Calculated properties

Compound, Symmetry, Case, Theory, Remark, Surface energy σ [J/m^2]
LaHg2 (11-20) surface, P6/mmm, thickness t = 7.5 Å, PET-OMAD-S (machine-learned potential), -, 0.84
ScPtGa (010) surface, Pnma, thickness t = 8.7 Å, LDA, doubtful: it includes the strain energy of another functional's geometry, 1.87
YAuAgAl, F-43m, "(110) surface, 7.1 Å film", PET-OMAD-S (machine-learned potential), -, 1.01
ScV2 (110) surface, I4/mmm, thickness t = 11.2 Å, r2SCAN, -, 2.11
CuGeAsS (11-20) surface, R3m, thickness t = 9.6 Å, r²SCAN+SOC, doubtful: it includes the strain energy of another functional's geometry, 0.63
Pd2AsTe (010) surface, P21/c, thickness t = 6.4 Å, AM05, doubtful: it includes the strain energy of another functional's geometry, 0.75
ullmannite-type IrBiTe (001) surface, -, thickness t = 9.8 Å, HSE12, doubtful: it includes the strain energy of another functional's geometry, 0.95
SrZrPd2 (110) surface, P4/mmm, thickness t = 4.8 Å, MACE-MPA-0 (machine-learned potential), -, 0.73